{"compound": "baddeleyite (zirconium dioxide)", "system": "lanthanum replacing zirconium next to nitrogen replacing oxygen, charge +1, spin 1/2, on the O site with 3 Zr at a mean 2.09 Å, about C1 symmetry, nucleus: O with 3 Zr at 2.08 to 2.17 Å, 2.62 Å from the atom with the most spin", "method": "hybrid DFT (HSE06)", "isotropic ¹⁷O HFCC [MHz]": -5.13, "¹⁷O anisotropic HFCC A_aniso (A∥ = A_iso + 2A_aniso) [MHz]": -4.90, "¹⁷O NQCC [MHz]": 0.69, "EFG asymmetry parameter η": 0.78, "site spin magnetisation (Voronoi-cell integration) [electrons]": 0.030, "integrated s spin density inside the atomic PAW sphere [electrons]": 0.001}
{"compound": "RuO2", "space_group": "P42/mnm", "system": "B migration by the interstitial mechanism, in the fastest direction, along [001]", "method": "r²SCAN + harmonic transition-state theory", "remark": "not checked against measurements; run without spin, though r2SCAN would give the crystal moments", "log₁₀ D (D in m²/s) at 100 °C": -24.3, "log₁₀ D (D in m²/s) at 400 °C": -16.2, "log₁₀ D (D in m²/s) at 800 °C": -12.4, "effective activation energy of diffusivity, −kB d(ln D)/d(1/T), at 400 °C [eV]": 1.36, "log₁₀[D₀/(m² s⁻¹)] at 400 °C": -6.0}
{"compound": "sapphire (aluminum oxide)", "system": "calcium replacing aluminum next to zirconium replacing aluminum, charge -1, spin 1/2, about C3 symmetry, nucleus: O with 4 Al at 1.86 to 1.98 Å, 3.42 Å from the atom with the most spin, mean of 3 alike", "method": "hybrid DFT (HSE06)", "oxygen-17 hyperfine interaction tensor eigenvalue closest to zero [MHz]": -3.68, "¹⁷O principal hyperfine coupling constant (middle by magnitude) [MHz]": -3.72, "oxygen-17 hyperfine interaction tensor eigenvalue farthest from zero [MHz]": -5.81, "core spin-polarisation contribution to A_iso(¹⁷O) [MHz]": 0.29}
{"compound": "Al vacancy in the interfacial region of pseudomorphic Al0.5Ga0.5N on GaN(0001)", "system": "4.1 Å into the Al0.5Ga0.5N from interface 1, the Ga face, (0001), of GaN against Al0.5Ga0.5N, at a site bonded to 4 N, Fermi level at the VBM of GaN, against fcc Al", "method": "DFT (r2SCAN)", "remark": "one site in one model; the defect moves or rebonds away from this site; not converged with the cell's size; not checked against measurements", "defect formation energy in charge state +4 [eV]": 9.45, "defect formation energy in charge state +3 [eV]": 9.01}
{"compound": "a-Ga2O3", "system": "O atom (bonded to 3 Ga at 1.81 to 1.95 Å), defect-free, quenched sample 5", "method": "r²SCAN with semicore states", "remark": "such values missed their lab check; a learned potential made the glass", "¹⁷O NMR quadrupolar coupling parameter C_Q [MHz]": 4.00}
{"compound": "diffusion of S along the Σ9 (221)[1-10] symmetric tilt grain boundary of fcc Ir", "method": "DFT (PBEsol)", "remark": "the same calculation in r2SCAN missed its lab check", "segregation energy from the energetically most favorable site in bulk iridium (negative if exothermic) [eV]": -1.48}
{"compound": "4H-silicon carbide", "system": "silicon-on-carbon antisite next to an oxygen interstitial defect, 4H polytype, charge -1, spin 1/2, on the hexagonal site of C, about Cs symmetry", "method": "hybrid DFT (HSE06)", "remark": "this charge is never the stable one", "sum of C atomic spin populations [electrons]": 0.20, "sum of O atomic spin populations [electrons]": 0.14, "sum of Si atomic spin populations [electrons]": 0.65}
{"compound": "(-111) surface of hydroxylated monoclinic HfO2, 2.3 bridging and 2.3 terminal OH/nm²", "system": "etch step HF(g) → F (on 1 Hf) + H (on 1 O), with the surface's H-O formed, and O-H parted (HF splitting its H-F bond, starting over Hf and O), 1.31 nm² cell", "method": "rev-vdW-DF2//r²SCAN+rVV10", "remark": "not checked against measurements", "reaction energy ΔEr from the isolated reactants to the product [eV]": -1.57}
{"compound": "unpassivated (110) face of rutile-structured TiO2", "system": "ordered monolayer of the carboxylic acid C8H8O2 (R-COOH → RCOO* + H*, R = benzyl, H* on a surface anion), 5.23 molecules per nm², 2 per cell", "method": "rev-vdW-DF2", "remark": "this kind of calculation missed its lab check; sensitive to the slab's thickness; such changes were mostly too negative; not every molecule is bonded to the surface; protons moved, so the layer isn't quite the equation's product", "vacuum level shift ΔE_vac on coating, excluding band bending [eV]": -1.86}
{"compound": "a-SiO2 terminated by OH at an areal density of 4.1 nm⁻²", "system": "band of the antisymmetric Mo-Cl stretch of Cl bonded to Mo (one mode per cell) at the reacting site before the step O-H* + (O)2MoCl3* → (O)3MoCl2* + HCl (earlier: MoCl5 binds at O-H and loses Cl as HCl, then the grafted group loses Cl as HCl to another O-H), 1.5 nm² cell", "method": "rev-vdW-DF2", "remark": "such values missed their lab check in r2SCAN+rVV10; one small patch, and a learned potential made the glass; less sure, as it couples to atoms that were held", "harm. freq. [cm-1]": 348}
{"compound": "In-Ga-Zn oxide (amorphous, 2:1:2 metal atomic ratio)", "system": "metal with a share of the trapped electrons at an O vacancy holding one H (charge -1; with two electrons trapped on metals)", "method": "HSE06 on r²SCAN geometries", "remark": "such values missed their lab check; a learned potential made the glass; most sites may ionize in a larger cell; some sites aren't minima in HSE06; some sites include a lasting rearrangement of the glass; most sites are probably less stable than at charge +1", "⁷¹Ga nuclear quadrupole coupling constant C_Q (mean absolute value, 8 sites with Ga in that position) [MHz]": 25.1, "lower end of the range of unsigned ⁷¹Ga quadrupole couplings C_Q at 8 such gallium sites [MHz]": 16.1, "largest magnitude of the ⁷¹Ga quadrupole coupling constant C_Q over 8 sites where the metal is Ga [MHz]": 29.7, "1σ spread in the absolute ⁷¹Ga quadrupole coupling constant C_Q across 8 sites where the atom is Ga [MHz]": 4.6}
{"compound": "SiH2CH3 adsorbed on Ru/Si-terminated CsCl-type RuSi(110) precovered with 2.1 tmm per nm²", "system": "0.97 nm² cell, tmm: trimethylenemethane", "method": "rev-vdW-DF2", "d_min(Si–Ru), adsorbate Si to surface Ru [angstrom]": 2.40, "shortest bond between an Si atom of the adsorbate and an Si atom of the surface [angstrom]": 2.85, "d_min(H–Ru), adsorbate H to surface Ru [angstrom]": 1.72, "max. C-H bond length (adsorbate) [angstrom]": 1.10, "r(C–Si) within the adsorbate [angstrom]": 1.89, "max. Si-H bond length (adsorbate) [angstrom]": 1.76}
{"compound": "hydroxylated wurtzite ZnO(0001), with 5.6 bridging OH per nm²", "system": "ordered monolayer of the aminosilane C22H49NSi (O-H* + R-SiMe2(NMe2) → O-SiMe2R* + HNMe2, R = octadecyl), 2.22 molecules per nm², 2 per cell", "method": "rev-vdW-DF2", "remark": "the polar slab has an unscreened field", "count of tail torsion angles in the gauche state [per cell]": 0, "average number of bonds to the surface [per molecule]": 1, "bond length ⟨r(Si_mol–O_surf)⟩ [angstrom]": 1.65}
{"compound": "amorphous Ta2O5 surface bearing 4.7 OH groups per nm²", "system": "reaction O-H* + O-AlMe2* → (O)2AlMe* + CH4 (later ligand exchange; following O-H* + AlMe3 → O-AlMe2* + CH4; the grafted Al is bonded to one O and one OH of the surface), 1.27 nm² cell", "method": "r²SCAN+rVV10", "remark": "one patch of a glass that a learned potential made", "ZPE contribution to the activation energy [eV]": -0.09, "ZPE contribution to the reaction energy, taken to the separated products [eV]": -0.02}
{"compound": "wurtzite indium(III) nitride", "system": "hafnium replacing indium, charge +1, no free-carrier scattering, 1e20 defects/cm³, averaged over directions", "method": "r²SCAN + T-matrix and Boltzmann transport", "remark": "this method missed its lab check on dopants that give free carriers; the defect's scattering is probably a little low", "relative reduction in κph (300 K) [%]": 21, "additional thermal resistivity at 300 K [m K/kW]": 2.2}
{"compound": "In-Ga-O in the amorphous phase (In:Ga at. ratio 1:2)", "system": "O atom (bonded to 1 In and 2 Ga; 2.98 Å from the defect) at interstitial H (charge +1; as a hydroxyl; nearest metals Ga at 2.4 Å, Ga at 2.5 Å, In at 2.6 Å, Ga at 2.9 Å and In at 3.3 Å)", "method": "DFT (r2SCAN)", "remark": "such values missed their lab check; a learned potential made the glass; includes a lasting rearrangement of the glass", "¹⁷O NMR quadrupolar coupling parameter C_Q [MHz]": 5.67, "EFG asymmetry parameter η": 0.18}